DFT results

Within vdW-DF-cx, the point defect S_Se (site 2 of 10) in a sheet of ordered Hf₀.₆Zr₀.₂Ti₀.₂Se₂ (substitution level 1/20) is found to have a calculated widest gap near the Fermi level of 0.365 eV and a calculated gap between filled and empty levels of 0.365 eV.